crystal  symmetry  functional  volume [Å³/atom]
monoclinic La(SeO4)Br  C2/m  r²SCAN  18.7